We ran HSEsol on rhombohedral Al2AsSb (space group R3m, #160) and found that its calculated band gap is 1.0 eV.
We ran PBE+D3(BJ)-ATM on hexagonal In2GaAlS6 (space group P-6m2, #187) and found that its atomic volume is 21 Å^3/atom.
When rhombohedral Mg3VRhO6 (space group R-3c, #167) is calculated with PBE+U, the ΔEf is -2.2 eV/atom.
We ran GLLB-SC on θ-Al2O3 (space group C2/m, #12) (+4.5% [010] uniaxial strain) and found that its CBM effective mass is 0.41 m_e.
We ran PBEsol on PdNiSi2 (space group Pmm2) and found that its unit-cell parameter a is 3.161 Å, its unit-cell parameter b is 3.299 Å, its unit-cell parameter c is 14.61 Å, its ρ is 7.235 g cm⁻³, its ⟨dNN⟩ is 2.343 Å and its minimum first-shell distance around Pd is 2.404 Å.
When monoclinic MgCd2ZnS4 (space group Pm, #6) (-1.2% isotropic strain within the (001) plane) is calculated with PBEsol, the low-frequency dielectric constant is 9.
We ran PBEsol+D3 on NaCl-type AgCl (+0.75% [110] uniaxial strain) and found that its CBM effective mass is 0.25 m_e. In the lab, unstrained AgCl (Fm-3m) shows an electron mass of 0.43 m_e.
We ran vdW-DF on rhombohedral NaHTa2O6 (space group R3, #146) and found that its calculated minimum vertical band gap is 3.735 eV.